Simulation summary

In2PtRhBa (P4/nmm, tetragonal) by SG4 (remark: doubtful: it includes the strain energy of another functional's geometry) → formation energy per atom -0.50 eV per atom
Cu2CoRu(110) slab (P4/mmm, tetragonal), 8.8 Å film by HSE → calculated band gap 0.00 eV